Computed values

When tetragonal AlB₄N₅ in I-4 is calculated with TASK, the conduction-band effective mass is 0.39 m₀.

We ran HSE12s on tetragonal Zr₂TiGa₃ in P4/mmm and found that its cell volume per atom is 17.9 Å3/atom.

We ran optB88-vdW on β-cristobalite silica in I-42d (-1.2% biaxial strain in the (100) plane) and found that its hole effective mass mh* harmonically averaged over directions is 3.095 m₀.

We ran PBE0 on tetragonal ordered CsSrP₀.₅As₀.₅ in P4mm and found that its calculated smallest direct gap is 2.572 eV.